DFT results

With PBE+U, we obtain for GdPd<sub>3</sub>P (gadolinium palladium phosphide) (space group P4/nmm) a magnetic moment of 1.43 Bohr magnetons per atom.
With DFT-PBEsol, we obtain for RuCo<sub>2</sub>NiSi<sub>8</sub> (ruthenium cobalt nickel silicide) (space group C2/m) (-1% (100) biaxial strain) an atomic volume of 13.0 Å³/atom.
Calculations on FeCoB<sub>2</sub> (iron cobalt boride) (space group Pmc2<sub>1</sub>) with DFT-PBE yield a magnetic moment of 0.27 Bohr magnetons per atom.
With DFT (LDA), we obtain for CHfN<sub>2</sub>Ti<sub>2</sub> (space group Imm2) (remark: doubtful: it includes the strain energy of another functional's geometry) a ΔH<sub>f</sub> of -1.74 eV atom⁻¹.
With DFT-PBE, we obtain for AuGaSSe (space group I2<sub>1</sub>2<sub>1</sub>2<sub>1</sub>) an atomic volume of 23.8 Å³/atom.
Calculations on NbAs<sub>2</sub> (niobium arsenide) (space group C2/m) (uniaxial [100] strain of -0.5%) with PET-OMat-S+D3(BJ) (machine-learned potential) yield a strain energy of 0.338 meV per atom and a uniaxial stress σ (positive in tension) of -1.233 GPa.
Calculations on V3Al (space group Pm-3n) (spins ferromagnetic) with DFT-PBEsol yield a N(E) within ~0.2 eV of E<sub>F</sub> of 1.953 states/eV per atom, a maximum site-projected spin moment of 0.000 μB and an electron spin polarization in an energy window around E<sub>F</sub> of -1.57 %.
Calculations on Li<sub>2</sub>SnWO<sub>6</sub> (lithium tin tungsten oxide) (space group P4/m) (under 10 GPa) with DFT-PBEsol yield a relative volume change of -5.699 %.